First-principles data

LDA gives a sheet of VReSe3S an alloy formation energy referenced to the corresponding VReS<sub>4</sub> and VReSe<sub>4</sub> sheets of 5.043 meV per atom.